| compound | space group | case | method | work function [eV] |
|---|---|---|---|---|
| NiPdSi(10-10) slab | P-62m, hexagonal | 5.3 Å slab | PBEsol | 4.8 |